Formula	Space group	Functional	Formation energy [eV/atom]
intermetallic GdCuZn	Imm2, no. 44	GGA-PBE	-0.32